Simulation summary

According to HISS, Ga on Si's site near the interface of Si3N4 on the polar faces of GaN (4.0 Å into the amorphous Si3N4 from interface 1, the Ga face, (0001), of GaN against Si3N4, at a site bonded to 4 N) (remark: one site in one model; its rebonding leaves an atom further out short of a bond; involves a charge at which the stack's own anions bond to each other; the same calculation in HSE06 missed its lab check) has an effective correlation energy U (charge 0) of -0.61 eV.
At the hybrid DFT (HSE06) level, a Si vacancy near the interface of nitrided SiO2 on the polar faces of 4H-SiC (1.3 Å into the 4H-SiC from interface 2, the C face, (000-1), of 4H-SiC against nitrided SiO2, at a site bonded to 2 C + 2 N) (remark: one site in one model; the defect moves or rebonds away from this site; includes a wider rearrangement of the stack; not converged with the cell's size; this method missed its lab check) shows an effective correlation energy U (charge +1) of -0.13 eV and an effective correlation energy U (charge 0) of 0.67 eV.
At the hybrid DFT (HSE06) level, V_N near the HfO2/GaN(0001) interface (interface 1: Ga-polar GaN(0001) against HfO2, site 1.5 Å into GaN with 4 Ga neighbours) (remark: one site in one model; the defect moves or rebonds away from this site; includes a wider rearrangement of the stack; not converged with the cell's size; this method missed its lab check) shows an effective correlation energy U (charge +2) of -0.43 eV.
According to TASK, N_O near the SiO2/GaN polar-face interfaces (1.2 Å from the N-face GaN (000-1) interface (interface 2) into the amorphous SiO2, bonded to 2 Si) (remark: one site in one model; includes a wider rearrangement of the stack; not converged with the cell's size; the same calculation in HSE06 missed its lab check) has an effective correlation energy U (charge +2) of 1.10 eV, an effective correlation energy U (charge +1) of 1.78 eV and an effective correlation energy U (charge 0) of -0.58 eV.